Simulation summary

crystal, space group, system, method, result
AuCuMg₄, "I422, tetragonal", -, TM, density of states within about 0.2 eV of the Fermi energy 0.359 states/eV per atom
Fe3Al2Si, P-3m1, -, DFT-PBEsol, density of states within about 0.2 eV of the Fermi energy 0.910 states/eV per atom; near-EF spin polarization -33.77 %; shear modulus (VRH average) 130.2 GPa; polycrystalline Young's modulus (Hill) 325.2 GPa; elastic modulus C11 408.3 GPa; elastic modulus C12 134.0 GPa
AuCu₂La, "P4/mmm, tetragonal", -, vdW-DF3-opt1, density of states within about 0.2 eV of the Fermi energy 0.565 states/eV per atom; average band velocity magnitude at EF 5.082 10⁵ m/s
AgCd₂Pt, "P4/mmm, tetragonal", lattice parameters set to Mg₂PtAg values, DFT-HSE06, density of states within about 0.2 eV of the Fermi energy 0.316 states/eV per atom
AgCa₃Mg₂, "P4/mmm, tetragonal", -, DFT (LDA), density of states within about 0.2 eV of the Fermi energy 0.820 states/eV per atom
Sc2Zn, I4/mmm, -, OFR2, density of states within about 0.2 eV of the Fermi energy 1.318 states/eV per atom; average band velocity magnitude at EF 1.970 10⁵ m/s
NiAs-type AuSn, -, "ε_[0001] = +0.5%, uniaxial", HSE12, density of states within about 0.2 eV of the Fermi energy 0.307 states/eV per atom; average band velocity magnitude at EF 11.99 10⁵ m/s; energy relative to the unstrained structure 0.194 meV per atom; uniaxial normal stress (compression negative) 0.643 GPa
CN₃V₂W₂, "Pmm2, orthorhombic", -, SOGGA, density of states within about 0.2 eV of the Fermi energy 0.288 states/eV per atom